DFT results

BaYAg2 (space group P4/mmm, no. 123) by DFT (r2SCAN) → density of states N(E) averaged over approximately EF ± 0.4 eV 0.786 states/eV per atom